With r²SCAN+rVV10 with HSE06 band edges, we obtain for Pnma GeS(100) on R-3m RbSmO2(10-11), fit 2 (remark: 4f levels left out) a valence band offset of GeS with respect to RbSmO2 of 1.71 eV and a conduction band offset of GeS with respect to RbSmO2 of -1.48 eV.